At the BLYP level, zinc-blende ZnS shows an ε_∞ of 6.00. Experiment gives it an electronic permittivity of 5.07 (zincblende).
According to DFT (r2SCAN), aeschynite-type CaTa2O6 has an ε_∞ of 4.53.
According to DFT (PBEsol), scheelite SrWO4 (I41/a) has an ε_∞ of 3.62.
At the HSEsol level, cubic BaF2 (Fm-3m) shows an ε_∞ of 2.25. As measured, it has an electronic permittivity of 2.16.
At the revPBE+D3 level, tetragonal MgF2 shows an ε_∞ of 1.99. When MgF2 (P42/mnm) is measured, the electronic permittivity is 1.9 (rutile).
According to r²SCAN+D3, monoclinic LaNbO4 has an ε_∞ of 4.46.
At the PBE0 level, rock-salt NaBr (#225) shows an ε_∞ of 2.69. Experimentally, it has an electronic permittivity of 2.62 (square of refractive index, labelled sodium D line).
According to revPBE, trirutile NiTa2O6 has an ε_∞ of 6.43.